Computed values

compound & space group & functional & remark & heat of formation [eV per atom] \\
\hline
SnCuP$_{2}$ & I$\bar{4}$2d & LDA & doubtful: it includes the strain energy of another functional's geometry & -0.01 \\